Computed values

formula & functional & result \\
\hline
film of hexagonal MoN(11$\bar{2}$0) on hexagonal Cr$_2$AlC(0001) & r2SCAN+rVV10 & W$_{sep}$ 4.67 J m⁻²; d$_{min}$ (film–substrate) 2.02 Å; contact potential -0.70 eV \\
film of tetragonal ZrO$_2$(001) on 4H SiC(11$\bar{2}$0) & r2SCAN+rVV10 & W$_{sep}$ 3.77 J m⁻²; d$_{min}$ (film–substrate) 1.67 Å; interface dipole potential step ΔV -0.26 eV \\